We ran r2SCAN on the Be_i defect in NbC [Fm-3m] and found that its Bader charge of Be is 1.57 e, its magnetic moment of Be is 0 μB, its relaxation volume is 7.8 Å³, its shortest Be-C distance is 1.83 Å and its shortest Be-Nb distance is 2.22 Å.